regular Si-Si bond with added OH near the interface of SiO2 on Si0.75Ge0.25(001) strained to Si, in the Si0.75Ge0.25, 1.6 Å away from interface 1 by HSE06 (remark: one site in one model) => net spin moment of the cell at charge +1 0.00 μ_B